First-principles data

| compound | case | theory | remark | adsorption energy (negative if bound) [eV] |
|---|---|---|---|---|
| HfF4 adsorbed on OH-terminated amorphous SiO2 (4.1 OH nm⁻²) | molecular adsorption, coverage 0.69 nm⁻² | HSE06-D3//r²SCAN+rVV10 | the same calculation in r2SCAN+rVV10 missed its lab check; one small patch, and a learned potential made the glass; the surface is metastable, as it has a lower form | -1.49 |